First-principles data

Formula; Space group; Case; Method; Remark; Highest Γ-point phonon frequency [cm⁻¹]
Zr2As; I4/mmm; -2% uniaxial strain along [001]; HSE06; without LO-TO splitting; 283
SrAuSb; P-6m2; -; r2SCAN; without LO-TO splitting; 155